Simulation summary

According to PBEsol+SOC, BaCoNiP2 (space group I-4m2, tetragonal) has a DOS within ~0.2 eV of EF of 0.914 states/eV per atom, a maximum atom-resolved spin moment of 0.342 Bohr magnetons and a largest absolute orbital contribution to an atom's magnetic moment of 0.027 Bohr magnetons.
At the DFT (r2SCAN) level, YInGa2N4 (space group I-4, tetragonal) (biaxially strained by -3.6% in the (001) plane) shows a strain energy of 16.31 meV per atom and a half-trace of the in-plane stress tensor (compression negative) of -5.573 GPa.
According to hybrid DFT (HSE06), Ti5Cu (space group Cmmm, orthorhombic) (remark: doubtful: it includes the strain energy of another functional's geometry) has a formation energy of 0.11 eV/atom.
According to PBEsol+SOC, CsVSe2 (space group C2/c) has a magnetization M of 0.18 μ_B/atom.
At the r2SCAN+SOC level, AgHg2InS4 (space group I-42m) shows a formation energy of -0.42 eV/atom.
According to r2SCAN+D3(BJ), SrMnAs (space group P4/nmm, tetragonal) (remark: not the ground state; doubtful: it relaxed to a cell whose proportions differ from the given one's by over 8%) has a magnetization M of 1.32 μ_B/atom.
At the SevenNet-0 (machine-learned potential) level, ordered Cs0.5Rb0.5S (space group Imm2, orthorhombic) shows a K0 of 14 GPa.
According to HSEsol, Ba2Mg3Ga (space group R-3m, rhombohedral) has a volume of 30.3 Å^3/atom.